First-principles data

Q: What does r2SCAN give for SrGa2 (P6/mmm)?
A: The unscreened plasma frequency is 3.9 eV, the Fermi velocity v_F (rms) is 0.62 ×10⁶ m/s, the total DOS at the Fermi level (both spins) is 0.39 per eV per atom, the dimensionless electron–phonon coupling (EPC) strength λ is 0.35, the transport electron-phonon coupling constant is 0.37 and the phonon energy at 50% of the integrated transport EPC strength λ_tr is 12 meV.